Computed values

According to r2SCAN meta-GGA, the (110) surface of MgNbCo2 (Fm-3m) (8.4 Å film) has a surface energy of 2.12 J/m². At the HSE06 hybrid DFT level, the (100) surface of Ca2PtO4 (Pbam) (11.4 Å film) shows a surface energy of 1.96 J/m². According to MACE-MPA-0 (machine-learned potential), the (11-20) surface of Sr2RhGa (R3m) (6.4 Å film) has a surface energy of 0.56 J/m². At the DFT (PBEsol) level, the (100) surface of SrCuCrAs2 (I-4m2) (4.0 Å film) shows a surface energy of 0.87 J/m². At the HSE06 hybrid DFT level, AuCu3-type In3Yb (111) (slab thickness = 13.2 Å) (remark: doubtful: it includes the strain energy of another functional's geometry) shows a surface energy of 0.65 J/m². At the DFT (PBEsol) level, TiCsO6I (11-20) (P312, No. 149) (slab thickness = 7.8 Å) shows a surface energy of 0.58 J/m². According to r2SCAN meta-GGA, the (100) surface of CaAg2Ge2 (I4/mmm) (6.4 Å film) has a surface energy of 1.00 J/m². At the PBEsol+D3(BJ) level, rhombohedral KO3I (11-20) (R3m, No. 160) (slab thickness = 6.2 Å) (remark: doubtful: it includes the strain energy of another functional's geometry) shows a surface energy of 0.40 J/m². At the r2SCAN meta-GGA level, the (110) face of Zr-Ir-Co-Zn compound ZrIrCoZn (F-43m, No. 216) (slab thickness = 6.5 Å) shows a surface energy of 2.13 J/m². At the DFT (PBEsol) level, the (101) surface of MgZr5Zn4 (P4/mmm) (13.0 Å film) shows a surface energy of 1.79 J/m². At the PET-OMAD-S (machine-learned potential) level, the (100) surface of Mg3IrCu (Cmcm) (4.4 Å film) shows a surface energy of 0.99 J/m². According to MACE-MPA-0 (machine-learned potential), the (100) face of praseodymium copper oxide (Pr2CuO4) (I4/mmm, No. 139) (slab thickness = 7.8 Å) has a surface energy of 0.99 J/m². According to MACE-MPA-0 (machine-learned potential), the (010) face of lanthanum scandium oxide (La3ScO6) (Amm2, No. 38) (slab thickness = 4.7 Å) (remark: doubtful: the cell's symmetry or starting geometry may have kept it from a lower structure) has a surface energy of 2.01 J/m². According to DFT (PBEsol), the (110) surface of Ti2Te (I4/mmm) (12.3 Å film) has a surface energy of 1.25 J/m². At the HSE06 hybrid DFT level, the (100) face of Pd-Cu-In compound Pd8Cu2In (C2/m, No. 12) (slab thickness = 19.8 Å) (remark: doubtful: it includes the strain energy of another functional's geometry) shows a surface energy of 1.53 J/m². According to DFT (PBEsol), the (110) face of La-Rh-Ga compound La2Rh2Ga (Cmce, No. 64) (slab thickness = 7.6 Å) has a surface energy of 1.24 J/m².